Calculated properties

[SevenNet-l3i5 (machine-learned potential)] Ni2In3Sn [#224]: E_form = -0.17 eV per atom
[PET-OMat-S (machine-learned potential)] Cr4AgZnSe8 [#216]: bulk modulus B0 = 69 GPa
[GGA-PBEsol] copper(I) hydride (CuH) [#186], Pb_Cu center, site fraction 1/18: substitutional energy = 2.02 eV
[HSE] theta-TaN [P-6m2], Y substituting for Ta, 1 in 18: density of states within about 0.4 eV of the Fermi energy = 0.205 states/eV per atom
[DFT-LDA] Zr3S2Se4 [C2/m], sheet, 1 layer: ionization potential = 5.98 eV
[HSE] (1 1 0) YbCeSe3 surface [#63], t_film = 3.8 Å: computed direct gap Eg,dir = 0.820 eV
[HSE] Mg3GaSn4 [#47], H_i^{0} center, 32-atom supercell, elemental reference states (remark: doubtful: it includes the strain energy of another functional's geometry): E_f = 0.70 eV
[DFT-LDA] MgNiSi [#62]: density of states within about 0.4 eV of the Fermi energy = 0.370 states/eV per atom
[GGA-PBEsol] Ba3Mg2Zn [#123], Zn_i^{0} center, 24-site supercell: density of states within about 0.4 eV of the Fermi energy = 0.869 states/eV per atom
[GGA-PBEsol] WTi2O6, thin film exposing the (10-10) face, roughly 13 angstroms thick, using the ordered phase's crystallographic axes, outermost titanium atoms replaced by niobium: average nearest-neighbour interatomic distance = 1.939 Å, vertical distance between the top and bottom atoms = 11.48 Å, substituent–host NN distance in the slab = 1.945 Å
[r2SCAN+D3(BJ)] Al3GaS4F4 [#156]: cell volume per atom = 19.0 Å3/atom
[r²SCAN] Mg2GaAl3O8 [R3m]: lattice parameter a = 5.723 Å, cell parameter along the c axis = 14.16 Å
[r²SCAN] bcc niobium metal, Pd_Nb center, site fraction 1/32: density of states within about 0.4 eV of the Fermi energy = 1.284 states/eV per atom
[HSE] VPd7 [I4/mmm], (100) surface, 3.9 Å film: density of states within about 0.2 eV of the Fermi energy = 0.470 states/eV per atom
[HISS] (11-20) Ta2MoN3 surface [#187], t_film = 7.3 Å: workfunction = 4.78 eV
[GGA-PBEsol] LISe (LiInSe2) [#141]: E_form = -0.78 eV per atom
[TM] Ni3V2O8 [Cmce], Ru substituting for V, 1 in 4: computed occupied-unoccupied gap = 0.022 eV
[PET-OMat-S (machine-learned potential)] Sr2Rh4InAs3 [#115], V_Rh^{0} center (site 1 of 3), 30-atom supercell, elemental reference states: E_f = 1.14 eV
[DD-RSH-CAM] LiLa2FeO6 [#148] (remark: not the ground state): computed largest eigenvalue gap in the neighborhood of the Fermi level = 1.892 eV, computed occupied-unoccupied gap = 1.892 eV, max. atomic spin moment ms = 3.447 μ_B
[HSE] AgPbTeF [#129]: cell volume per atom = 22.8 Å3/atom
[PET-OMat-S (machine-learned potential)] (11-20) YMnC2 surface [#194], t_film = 8.4 Å: surface energy σ = 1.67 J/m2
[optB88-vdW] (11-20) HfZrB4 surface [#191], t_film = 6.3 Å: workfunction = 4.43 eV
[r²SCAN] Ca2LaZn3 [#123]: density of states within about 0.2 eV of the Fermi energy = 0.757 states/eV per atom
[GGA-PBEsol] HgMg2S2Te [#156]: cell volume per atom = 26.4 Å3/atom
[DFT-LDA] Ag2V3S6Te [P-62m], Zn substituting for Ag, 1 in 6: density of states within about 0.4 eV of the Fermi energy = 0.363 states/eV per atom
[HISS] La2Ru2Ir2As3P [#5]: cell volume per atom = 18.6 Å3/atom
[GGA-PBEsol] Y4Al4O11 [#6], V_Al^{0} center (5-fold site), 38-site supercell: net spin magnetisation per cell = 1 μ_B, max. atomic spin moment ms = 0.038 μ_B
[r²SCAN] PdCu4Sb [#216], V_Cu^{0} center, 24-atom supercell, elemental reference states: E_f = 0.61 eV
[r²SCAN] Cu2GaAlTe4 [#121], V_Te^{0} center, 32-site supercell: mean outward relaxation of the nearest neighbours around the defect = 0.066 Å, largest host-atom relaxation distance = 1.369 Å
[vdW-DF2] (1 0 0) Cu8P surface [#139], t_film = 11.3 Å (remark: doubtful: it includes the strain energy of another functional's geometry): surface energy σ = 1.07 J/m2
[HISS] Rh4Co5 [I4/mmm]: density of states within about 0.2 eV of the Fermi energy = 0.332 states/eV per atom, spin polarization near the Fermi level = -47.11 %, max. atomic spin moment ms = 2.140 μ_B
[rVV10] alpha-zirconium(II) iodide, atomically thin sheet, 2-layer-thick film: computed E_gap = 0.32 eV; vs experiment: bulk ZrI2 (α (β-MoTe2 type), P21/m): band gap = 0.1 eV (approximate, electrical)